- hexagonal Ba3MgTe2S3 (P6_3/m): r2SCAN+rVV10 E_form -1.92 eV atom⁻¹
- Sr3Ge2P2 (P21/m): r2SCAN+rVV10 E_form -0.88 eV atom⁻¹
- NaSc2AsS2 (R-3m): r2SCAN+rVV10 E_form -1.85 eV atom⁻¹
- CaGaB2O5(OH) (Pna21): r²SCAN E_form -2.46 eV atom⁻¹
- TiNiGe half-Heusler: r²SCAN E_form -0.75 eV atom⁻¹
- ZnGaO(PO4) (P21/c): r²SCAN E_form -2.10 eV atom⁻¹
- orthorhombic Si8C7 (C222): r²SCAN E_form -0.22 eV atom⁻¹
- monoclinic V5S8 (pentavanadium octasulfide) (C2/m): r²SCAN E_form -1.17 eV atom⁻¹